Computed values

Compound & Case & Theory & Remark & Result \\
\hline
hydroxylated α-Al2O3(0001), with 15.3 bridging OH per nm² & band of the O-H stretch of hydrogen-bonded OH bonded to two Al (one mode per cell) at the reacting site before the step Ru(chd)(CO)3 → Ru(chd)(CO)2* + CO (chd = 1,3-cyclohexadiene), 1.4 nm² cell & rev-vdW-DF2 & not checked against measurements & IR intensity per cell with the field normal to the surface 0.2 km/mol \\
α-cristobalite SiO2(101) slab bearing 4.9 single silanols (≡Si-OH) per square nanometer of surface & band of the symmetric Si-C stretch of CH3 bonded to Si (mixed with the Si-O stretch of O bonded to C and Si; motion of the slab's own bonds; one mode per cell) at the reacting site after the step O-H* + SiMe3(OMe) → O-SiMe2(OMe)* + CH4, 1.6 nm² cell & PBEsol & not checked against measurements; the product may have lower forms; less sure, as it couples to atoms that were held; rough, from few k-points & IIR per cell (in-plane, x + y) 19 km/mol \\
hydroxylated monoclinic HfO2(-111), with 2.3 terminal OH and 2.3 bridging OH per nm² & band of the skeletal bend at S bonded to C and three O (the lower in wavenumber of 2 such; 2 modes per cell) at the reacting site after the step OH* + MeSO3H → O3SMe* + H2O, 1.3 nm² cell & r²SCAN+rVV10 & not checked against measurements; the product may have lower forms & IR intensity per cell with the field normal to the surface 2.1 km/mol \\
amorphous InGaZnO4 with 6.9 OH/nm² & band of the bend of OH bonded to Ga and W (mixed with the symmetric Ga-O stretch of OH bonded to Ga and W; the 2nd highest in wavenumber of 3 such; one mode per cell) at the reacting site after the step O-WF5* + H2O → O-WF4(OH)* + HF (earlier: WF6 binds at O-H and loses F as HF), 1.2 nm² cell & rev-vdW-DF2 & not checked against measurements; one small patch, and a learned potential made the glass; the product may have lower forms & IR intensity per cell with the field normal to the surface 3.8 km/mol \\
O/Ru(0001) at θ = 1/4 ML, hcp hollow sites, (2×2) & band of the antisymmetric Ru-O stretch of O bonded to three Ru and Si (one mode per cell) at the reacting site after the step SiMe3(NMe2) → SiMe3* + NMe2*, 1.0 nm² cell & rev-vdW-DF2 & not checked against measurements; the product may have lower forms & IR intensity per cell with the field normal to the surface 0.0 km/mol \\
H/Si(100)-(2×1) at 1 ML coverage (one H on each dimerized Si) & band of the bend of BH bonded to B and Si (the higher in wavenumber of 2 such; one mode per cell) at the reacting site after the step Si-H* + B2H6 → Si-B2H5* + H2, 1.2 nm² cell & rev-vdW-DF2 & not checked against measurements; the product may have lower forms & IR intensity per cell with the field normal to the surface 9.9 km/mol \\
(0001) surface of β-Si3N4 bearing 6.0 NH2 and 6.0 NH per square nanometer & band of the wag of NH2 bonded to Si (one mode per cell) at the reacting site before the step N-H* + N-Hf(NH2)3* → (N)2Hf(NH2)2* + NH3 (earlier: HfCl4 binds at N-H and loses Cl as HCl, then NH3 replaces the grafted group's Cl with NH2, releasing HCl (three times)), 1.5 nm² cell & PBEsol & not checked against measurements; less sure, as it couples to atoms that were held; rough, from few k-points & IIR per cell (in-plane, x + y) 310 km/mol \\
bare Ir(111) & band of the umbrella of CH3 bonded to Ir (one mode per cell) at the reacting site after the step GaMe3 → GaMe2* + Me*, 1.0 nm² cell & rev-vdW-DF2 & not checked against measurements; the product may have lower forms & IR intensity per cell with the field normal to the surface 0.0 km/mol \\